According to revPBE, rocksalt YSe has a DOS within ~0.4 eV of E_F of 0.512 states/eV per atom.
According to r2SCAN meta-GGA, the hexagonal MoTiN2 (11-20) surface (P-6m2, No. 187) (7.0 Å thin film) (remark: doubtful: it includes the strain energy of another functional's geometry) has a specific surface energy of 1.46 J m⁻².
According to DFT-LDA, trigonal CuCo2 (P-3m1, No. 164) has a DOS within ~0.4 eV of E_F of 0.950 states/eV per atom, a DOS spin polarization near E_F of -48.04 % and a maximum spin magnetic moment on a single atom of 1.504 μB.
At the DFT (PBEsol) level, the rhombohedral PbCdSSe (11-20) surface (R3m, No. 160) (4.1 Å thin film) shows a specific surface energy of 0.25 J m⁻².